1. zinc-blende aluminum arsenide, Co dopant on an Al site, total magnetization (μB): 2 for q = 0, 3 for q = -1: DD-r2SCAN + one-dimensional multiphonon theory with HSE06 coupling (remark: the carrier changes its orbital on the way; from an extrapolated curve; near or past the s-wave limit, so it only shows fast capture; such values missed their lab check badly, and real capture can be far faster) direct nonradiative multiphonon hole capture cross section at room temperature, initial charge state -1 1.1e-14 cm²
2. *CH2CHC → *CHCHC + *H on RuAl(100) (Al-terminated): optB88-vdW//rev-vdW-DF2 (remark: the same calculation in rev-vdW-DF2 missed its lab check) activation energy (Ea) relative to the adsorbed reactant state 1.30 eV